First-principles data

## clean W(110), reaction Ru(EtCp)2 → C14H17Ru* + H* (by C-H scission; Ru(EtCp)2 = bis(ethylcyclopentadienyl)ruthenium) at a full inhibitor layer of pyridine (bound by pyridine → C5H4N* + ½ H2; 4.7 per nm²), less one molecule per cell,, A = 1.48 nm² per cell
r2SCAN+rVV10 results
remark: not checked against measurements; the inhibitors move aside, over an unknown barrier
E_TS relative to the separated reactants: 0.09 eV
barrier height measured from the adsorbed state: 1.39 eV
shift of the transition-state energy by the inhibitor, inhibited less uninhibited surface, each at its best site: 4.11 eV
reaction energy before product desorption, relative to the separated reactants: -0.64 eV

## amorphous TiO2, reaction Ti-O + H2O → Ti-OH + H-O of one molecule with one Ti-O bond, at one 1.77 Å bond picked as typical, with the attacked Ti bonded to 6 O, and the leaving O to 2 Ti at an angle of 155° to the bond
PBE0-D3(BJ) on r2SCAN+rVV10 geometries results
remark: a learned potential made the glass; the attacked bond doesn't fully break
calculated gamma-point energy gap of the simulation cell at the TS geometry: 4.88 eV
calculated supercell band gap at Γ in the product state: 4.95 eV

## the reaction MoO(Cp)* → MoO* + (Cp)* on Mo(110)
rev-vdW-DF2 results
remark: this method missed its lab check
activation energy from the adsorbed reactant: 0.87 eV

## Σ53 (6-41)[11-2] symmetric tilt grain boundary in rock-salt TiN
DFT-r2SCAN results
remark: not checked against measurements
E_GB: 2.409 J/m^2
excess volume divided by interface area, δV: 0.53 Å

## tetragonal P42/nmc ZrO2 with N occupying 3.12% of anion sites and compensating V_O on 1.56% of O sites, constrained to polar-phase (001) (ε_biaxial = 0%), own most stable orientation, Zr32O61N2 per cell
r2SCAN+rVV10 results
Born effective charge Z* of Zr (average): 5.40 e
Born effective charge Z* of O (average): -2.72 e
Born effective charge Z* of N (average): -3.35 e

## orthorhombic PdSi (Pnma), Si on the Pd site (Si_{Pd})
r2SCAN + dilute-defect thermodynamics with r2SCAN vibrations results
remark: not checked against measurements
lg c_d at thermal equilibrium, 400 °C, stoichiometric material, c_d per lattice site: -9.5
log10 of the equilibrium defect site fraction (per lattice site) at 400 °C, 0.2 at.% Pd excess: -17.6
log10 of the equilibrium defect site fraction (per lattice site) at 400 °C, 0.2 at.% Si excess: -2.8

## amorphous SiO2 with a methylated surface, used as a model of SiOCH, having 2.8 Si-CH3 and 1.4 OH per square nanometer, reaction [C2H3O2]* + Ru(dmpd)2 → dmpd* + [C2H3O2]Ru(dmpd) (Ru(dmpd)2 = bis(2,4-dimethylpentadienyl)ruthenium) at a full inhibitor layer of acetic acid (bound by AcOH + OH* → C2H3O2* + H2O; 0.7 per nm²), A = 1.45 nm² per cell
optB88-vdW//r2SCAN+rVV10 results
remark: not checked against measurements; a higher saddle may lie on the way; a spectator ligand has slipped on or left its metal; from a constrained structure, not a true saddle; one patch of a glass that a learned potential made; the slab may have a lower form
E_TS relative to the separated reactants: 2.71 eV
barrier height measured from the adsorbed state: 3.55 eV

## orthorhombic Al3Hf2 (Fdd2)
r2SCAN+rVV10//rev-vdW-DF2 results
remark: not checked against measurements
harmonic ΔG of formation at 200 °C: -0.457 eV atom⁻¹
harmonic ΔG of formation at 300 °C: -0.452 eV atom⁻¹
harmonic ΔG of formation at 400 °C: -0.447 eV atom⁻¹

## dissociation of adsorbed CH3C(CH)NCCH3 into adsorbed CH3C(CH)N and CH3C on the Si-terminated CoSi2(111) surface
RPBE//rev-vdW-DF2 results
activation energy from the adsorbed reactant: 0.84 eV

## beta-Si3N4 (P63/m), B on Si's site next to P on Si's site, charge +1, spin 1/2, about C1 symmetry, nucleus: N with 3 Si at 1.74 to 1.75 Å, 2.77 Å from the atom with the most spin
DFT-HSE06 results
site-projected net spin of p character (PAW sphere): 0.075 electrons

## cubic C (Fd-3m), substitutional Cr atom (Cr_{C}), neutral defect with 2 unpaired electrons, concentration 1 × 10²⁰ cm⁻³, T = 300 K, RTA
PBEsol (partly with r2SCAN force constants) + T-matrix and Boltzmann transport results
remark: the same calculation in r2SCAN missed its lab check; leaves out scattering by the defect's spin or reorientation; from a small supercell, whose images affect the defect strongly
phonon frequency at 50% cumulative lattice thermal conductivity: 8.2 THz
MFP at the 50% point of the phonon thermal conductivity accumulation function: 270 nm

## hexagonal In2Ca (P63/mmc), relaxed using the r2SCAN functional
r2SCAN with spin–orbit coupling + Boltzmann transport with a constant mean free path results
remark: the same calculation in r2SCAN missed its lab check; the mean Hall coefficient's sign depends on the scattering that is assumed; so anisotropic that a polycrystal's value can lie far from the mean
initial slope dρ_H/dB of the ordinary Hall resistivity for B ∥ a at 295 K (negative if electron-like): -3.44 ×10⁻¹⁰ m³/C
ordinary weak-field Hall coefficient at 295 K with the field along the c axis (negative for electron-like carriers): -14.5 ×10⁻¹⁰ m³/C
295 K ordinary Hall coeff. (low field, avg. over directions, − for electrons, + for holes): -7.12 ×10⁻¹⁰ m³/C

## polar orthorhombic (Pca21) Hf0.5Zr0.5O2 with Ti on 12.5% of the cation sites, no applied stress, one quasirandom Hf14Zr14Ti4O64 supercell, single-domain homogeneous reversal, Pbcm-mediated, O crossing from one side of the cation planes to the other
r2SCAN+rVV10 results
transition-state volume per cation: 32.15 Å³
calculated energy gap (at the transition state): 3.45 eV

## amorphous Ga-Zn oxide (Ga:Zn = 5:1), H atom (neighbours Ga at 2.02 Å (which has 4 O); nearest O at 1.88 and 2.27 Å) with the most spin in its sphere at interstitial H (charge 0; as H on metal; nearest metals Ga at 2.0 Å, Ga at 2.4 Å, Ga at 2.9 Å, Ga at 3.0 Å and Ga at 3.0 Å)
DFT-r2SCAN results
remark: a learned potential made the glass; this form is never the stable one in HSE06
isotropic part of the ¹H hyperfine tensor: 1144 MHz
smallest-magnitude principal value of the ¹H hyperfine tensor: 1136 MHz
intermediate-magnitude principal value of the ¹H hyperfine tensor: 1144 MHz
largest-magnitude eigenvalue of the ¹H hyperfine matrix: 1152 MHz

## amorphous phase of In-Ga-Zn-O with 2:1:1 cation stoichiometry, O atom (of a hydroxyl; neighbours Zn at 1.99 Å (which has 4 O), In at 2.23 Å (6 O), In at 2.35 Å (7 O); H at 0.969 Å; 0.97 Å from the defect) at interstitial H (charge -1; as a hydroxyl; nearest metals Zn at 2.3 Å, In at 2.6 Å, In at 2.7 Å, In at 3.0 Å and In at 3.0 Å)
DFT-r2SCAN results
remark: not checked against measurements; a learned potential made the glass; it may ionize in a larger cell; metals trap two of the electrons, and in HSE06 such forms are almost never as stable as charge +1; without the cell's charged background, about 0.2 eV higher per unit of positive charge; with the core hole its sign may differ
initial-state ΔBE(O 1s) vs. the O mean in the defect-free film: 0.98 eV
initial-state O 1s core-level shift (CLS) from the same atom's binding energy in the pristine structure: 1.71 eV

## polar o-Hf0.5Zr0.5O2 co-doped on the cation sublattice with In (6.25%) and Ta (6.25%), stress-free cell, one SQS of composition Hf14Zr14In2Ta2O64, uniform +P to -P reversal, polar ↔ spacer layers
DFT-PBEsol results
remark: not checked against measurements; another path to the same state is lower
ΔE_sw (switching barrier): 81.0 meV per formula unit

## gas-phase dissociative ionization e⁻ + Ir(Me-amd)2 → Ir(Me-amd)⁺ + Me-amd + 2 e⁻, Me-amd: N,N'-dimethylacetamidinato
r2SCAN-D4//ωB97X-D3(BJ) results
remark: not checked against measurements
reaction threshold energy from thermochemistry at 0 K: 10.92 eV

## GaN, Ni at the Ga position (Ni_{Ga}), S = 3/2 center, net charge 0, symmetry ~C3v
r2SCAN on HSE06 geometries results
total spin-up minus spin-down population of the Ga atoms: 0.06 electrons
total spin-up minus spin-down population of the N atoms: 1.10 electrons
total spin-up minus spin-down population of the Ni atoms: 1.84 electrons

## polar orthorhombic (Pca21) ZrO2 with Ce on 6.25% of the cation sites, (001) layer under equibiaxial strain of -1%, one Zr30Ce2O64 special quasi-random cell, domain-wall-free switching with interchange of spacer and polar sublayers
r2SCAN+rVV10 results
mean displacement of the anion sublattice relative to the cation sublattice: 0.572 Å
mean effective charge of an anion over its switching displacement: -2.00 e

## Cu(CH3C(O)CHC(CH2)O) adsorbed on Al-terminated θ-CuAl2(001)
optB88-vdW//rev-vdW-DF2 results
remark: the same calculation in rev-vdW-DF2 missed its lab check
energy of formation from Cu(s), CH4(g), H2O(g) and H2(g): 3.46 eV

## aluminum and phosphorus co-doped Hf0.5Zr0.5O2, antipolar orthorhombic phase (Pbca), at 9.38% and 9.38% of cation sites, respectively, zero pressure, one Hf13Zr13Al3P3O64 SQS
DFT-PBEsol results
remark: not checked against measurements
energy relative to the monoclinic phase: 151.1 meV per formula unit

## Sn(tBu)(NMe2)3 adsorbed on bare Cu(111), coverage 0.67 per nm², intact
r2SCAN+rVV10 results
remark: partly dissociated, with a bond stretched by over 18%; at best metastable, as a reacted form is lower in r2SCAN+rVV10
shortest Sn-Cu bond length between adsorbate and surface: 2.56 Å
shortest N-Cu bond length between adsorbate and surface: 2.06 Å
maximum adsorption-induced Sn–N bond length change: 0.377 Å
maximum adsorption-induced Sn–C bond length change: 0.107 Å
maximum adsorption-induced C–N bond length change: 0.019 Å

## [Sn(NH3)2(H2O)2]²⁺ complex in water, SS-4 geometry, singlet spin state
B3LYP-D4/C-PCM with 12 explicit outer waters results
average bond distance between tin and ammine nitrogen: 2.321 Å
Sn–water bond distance (avg.): 2.502 Å
number of H-bonds donated by the solute to the outer waters: 6
number of hydrogen bonds accepted from outer-sphere water molecules: 1

## Ge(100)-(2×1)-H phase with all dimers doubly occupied as H–Ge–Ge–H, band of the scissor of CH2 bonded to C and N (mixed with the antisymmetric deformation of CH3 bonded to C; 3 modes per cell) at the reacting site after the step Ge-H* + Hf(NEtMe)4 → Ge-Hf(NEtMe)3* + HNEtMe, in-plane cell area of 1.3 nm²
DFT-PBEsol results
remark: the product may have lower forms
intensity-weighted average harmonic wavenumber: 1419 1/cm